CNbTa3 in P-1, #2, V_Ta^{0} defect (site 1 of 3), cell size N_atoms = 30 by HSE06 -> mean density of states in a window of roughly ±0.4 eV centred on E_F 0.528 states/eV per atom
CoRh4 in I4/m, #87, Co_Rh^{0} defect, cell size N_atoms = 30 by HSE06 -> mean density of states in a window of roughly ±0.4 eV centred on E_F 0.642 states/eV per atom, DOS spin polarization near E_F 4.90 %, net spin magnetisation per cell 23.93 μ_B, maximum atom-resolved spin moment 2.484 μ_B
Zr3AlC2 MAX phase in P63/mmc, O substituting for C, 25% O by r2SCAN+D3(BJ)-ATM -> mean density of states in a window of roughly ±0.4 eV centred on E_F 0.344 states/eV per atom
Ba2GaAl4Si3 in P-4m2 by r2SCAN+SOC -> mean density of states in a window of roughly ±0.4 eV centred on E_F 0.333 states/eV per atom
ordered Ge0.75Si0.25C in Pm, #6, Sn_Si defect, 1 of 4 replaced by r2SCAN+D3(BJ) -> mean density of states in a window of roughly ±0.4 eV centred on E_F 0.226 states/eV per atom
AlGa4Ir in I4/mcm, #140, Si_Ga defect, 1 of 16 replaced by r2SCAN (remark: doubtful) -> mean density of states in a window of roughly ±0.4 eV centred on E_F 0.329 states/eV per atom
ordered Si0.25Ge8.75C in R3m, #160 by PBEsol -> mean density of states in a window of roughly ±0.4 eV centred on E_F 0.098 states/eV per atom
V5P3N in P63/mcm, neutral V vacancy (8-fold site), 36-atom cell by HSE12s -> mean density of states in a window of roughly ±0.4 eV centred on E_F 0.565 states/eV per atom